DFT results

PBE run on PtS2, neutral platinum-site vacancy in a sheet, 36-atom simulation cell finished: height between the outermost atoms = 2.561 Å, mean outward shift of the defect site's first shell of neighbours = 0.120 Å, largest shift of a host atom = 0.121 Å
LDA run on PbSnSi3Ge5 (space group P1) (remark: doubtful: it includes the strain energy of another functional's geometry) finished: formation energy = 0.09 eV per atom
HSE03 run on O1-NiO2 (space group P-3m1) finished: computed smallest direct gap = 2.322 eV
PET-OMat-S (machine-learned potential) run on Cd4Se3S (space group P-43m) finished: energy of mixing from CdS and CdSe in the F-43m structure = 4.038 meV/atom
PBEsol run on CSi3 (11-20) surface (space group P3m1), 10.1 Å slab finished: surface energy = 0.63 J/m²
PBE run on ordered Ge0.25Si0.75 (11-20) surface (space group P3m1), 15.6 Å layer with hydrogen surface passivation finished: ionization energy = 4.44 eV
r2SCAN run on Cu2LaGe2 (100) surface (space group I4/mmm), 6.4 Å slab finished: density of states within about 0.2 eV of the Fermi level = 0.518 states/eV per atom
HSE06@PBE run on tetragonal YOCl (space group P4/nmm) finished: computed widest gap near the Fermi level = 6.652 eV, computed gap between filled and empty levels = 6.652 eV
r2SCAN run on ordered Sn0.5Si0.5 (space group P1) finished: density of states within about 0.4 eV of the Fermi level = 0.101 states/eV per atom
r2SCAN run on ZrTe5 (space group Cmcm), 2D sheet, 2L finished: work function = 4.44 eV
HSE06@PBE run on In2PBr (space group Pmn21), sheet, 1 layer finished: computed smallest direct gap = 1.388 eV
PBE run on TaSiC2 (space group P6_3mc) finished: density of states within about 0.4 eV of the Fermi level = 0.271 states/eV per atom